First-principles data

[HSE06 ΔSCF on r2SCAN+rVV10 geometries] HfO₂(-111) (monoclinic, hydroxylated, 2.3 terminal OH nm⁻² + 2.3 bridging OH nm⁻²), C atom (bonded to 3 H and O) of intact adsorbed Hf(MeCp)2Me(OMe), 0.76 nm⁻² coverage (remark: not checked against measurements): core-level C 1s binding-energy shift (relative to C bonded to 3 H and O in gaseous Hf(MeCp)2Me(OMe)) = -0.53 eV
[ωB97M-V//ωB97X-D3(BJ)] gaseous Zr(NEtMe)4, name: tetrakis(ethylmethylamido)zirconium (TEMAZ) (remark: not checked against measurements; more diffuse functions might bind the anion more; the ion is at best metastable): electron affinity E(optimized neutral) − E(optimized anion) = -0.32 eV, vertical electron detachment energy of the anion = 0.19 eV
[HSE06] bixbyite In2O3 in Ia-3, interstitial F, charge 0, spin 1/2, about C1 symmetry, nucleus: O with 4 In at 2.14 to 2.23 Å, 2.67 Å from the atom with the most spin: oxygen-17 hyperfine interaction tensor eigenvalue closest to zero = -0.42 MHz, ¹⁷O principal hyperfine coupling constant (middle by magnitude) = -0.55 MHz, ¹⁷O principal hyperfine coupling constant (largest in magnitude) = -32.8 MHz, A_iso^core(¹⁷O) = 9.07 MHz
[r2SCAN on HSE06 geometries] α-quartz O₂Si, Cu_Si, charge 0, spin 3/2, about C2 symmetry, nucleus: O with 2 Si at 1.61 Å, 4.25 Å from the atom with the most spin, mean of 2 alike: quadrupolar coupling constant χ of oxygen-17 = -5.05 MHz, integrated spin magnetization in the atom's Voronoi volume = 0.020 electrons
[transition-state theory on ωB97M-V//r2SCAN+rVV10] H-covered Si(001)-2×1, reaction Si3H8(g) + H* → Si2H5* + SiH4(g) (exchange with a surface group; the molecule's Si atom gives one of its own H atoms to the leaving group, and takes the surface's) at a surface Ge atom next to Ge, 2.36 nm² cell (remark: not checked against measurements): log₁₀ of the first-order rate constant for reaction from the adsorbed state, in s⁻¹, at 800 °C = 3.9, log₁₀ of the first-order rate constant for reaction from the adsorbed state, in s⁻¹, at 1000 °C = 5.3
[transition-state theory on r2SCAN+rVV10 (no better than guessing on published processes)] bare copper(111) versus amorphous SiO₂, OH coverage 4.1 nm⁻², initial uptake of HfI4 after the inhibitor trimethoxy(propyl)silane (100 Pa; a full layer wherever it stays), precursor gas at 10 Pa (remark: this method missed its lab check on sticking probabilities; first steps on ideal surfaces, not a film's selectivity; one patch of a glass that a learned potential made; the reference surface relaxed to a lower form; the slab has a lower form; this approach missed its lab check on selectivity; uptake on Cu(111) may be too high): log10 of the uptake rate ratio of Cu(111) to SiO₂ at 150 °C = 0.0, log10 of the uptake rate ratio of Cu(111) to SiO₂ at 250 °C = 0.0, log10 of the uptake rate ratio of Cu(111) to SiO₂ at 350 °C = 0.0
[LAK on r2SCAN geometries] amorphous Ga-Zn-O with Ga:Zn = 1:5, O atom (neighbours Zn at 1.92 Å (which has 3 O), Zn at 1.94 Å (4 O), Zn at 2.00 Å (4 O), Zn at 2.15 Å (5 O); 3.61 Å from the defect) at an O vacancy (charge +1; the missing O was bonded to 5 Zn; nearest metals Zn at 2.2 Å, Zn at 2.2 Å, Zn at 2.3 Å, Zn at 2.4 Å and Zn at 2.7 Å) (remark: a learned potential made the glass; it may ionize in a larger cell; this form is never the stable one in HSE06): Ns↑ − Ns↓ in the atom's PAW sphere = 0.004 electrons, p contribution to the atom's net spin in its projector augmented-wave (PAW) sphere = 0.048 electrons
[rev-vdW-DF2//r2SCAN+rVV10] 2D MoS₂ (one monolayer thick) after uptake of 1.4 F atoms per nm², reaction F(g) → F(surface), A = 1.40 nm² per surface cell (remark: not checked against measurements): average ΔE of reaction over the coverage range from zero to the present coverage = -2.06 eV
[LAK ΔSCF on r2SCAN geometries] InGaZnO₄ in the amorphous state, Zn atom (neighbours O at 2.04, 2.06, 2.14 and 2.25 Å; H at 1.80 Å; nearest metal Zn at 2.74 Å; 1.8 Å from the defect) at an O vacancy holding one H (charge +1; as H on metal; the missing O was bonded to 1 In and 3 Zn; nearest metals Zn at 1.9 Å, Zn at 2.0 Å, In at 2.0 Å, Zn at 2.8 Å and Zn at 3.3 Å) (remark: not checked against measurements; a learned potential made the glass; includes a lasting rearrangement of the glass; without the cell's charged background, about 0.2 eV higher per unit of positive charge): Zn 2p core-level binding energy shift relative to the Zn average in the defect-free film = 0.61 eV
[HSE06 on r2SCAN geometries] amorphous mixed oxide of indium, gallium and zinc in the atomic proportions 1:1:2, Zn atom (bonded to 4 O; 3.99 Å from the defect) at an O vacancy (charge +2; the missing O was bonded to 1 In, 1 Ga and 2 Zn; nearest metals Zn at 1.8 Å, In at 2.3 Å, Zn at 2.5 Å, Zn at 3.0 Å and Ga at 3.1 Å) (remark: such values missed their lab check; a learned potential made the glass; includes a lasting rearrangement of the glass): zinc-67 quadrupolar coupling C_Q = 19.5 MHz
[scalar-relativistic MP2] pair of neutral N and Cd atoms in vacuum, CM-frame energies, classical scattering off the repulsive wall of the lowest electronic state found (remark: not checked against measurements): momentum-transfer cross section at 100 eV = 2.74 Å², momentum-transfer cross section at 300 eV = 1.59 Å², momentum-transfer cross section at 1000 eV = 0.799 Å², momentum-transfer cross section at 3000 eV = 0.357 Å²
[RPBE//r2SCAN+rVV10] (NH₂ + H)/Si(100)-(2×1) (one pair on each dimer, every NH₂ on the same side of the row), etch step (*Si)2(*SiH)Si(NH2) + H2O(g) + H2O(g) → (*Si)(*SiH)Si(NH2)(OH) + *SiH + H2O(g) (H2O breaking the Si-Si back bond, with a second H2O as the proton's relay), 1.18 nm² slab model (remark: r2SCAN+rVV10 missed its lab check on barriers): forward barrier from the adsorbed state = 2.16 eV, TS energy relative to isolated reactants = 1.86 eV, transition-state energy relative to the adsorbed products = 1.65 eV